Simulation summary

RuH<sub>2</sub>(PF<sub>3</sub>) on Al/Ru-terminated RuAl(110) was studied in rev-vdW-DF2 (remark: a ligand is bound by another atom than usual; some starts fell apart, so it may be short-lived), where its longest Ru-H bond length in the adsorbate equals 1.75 Å.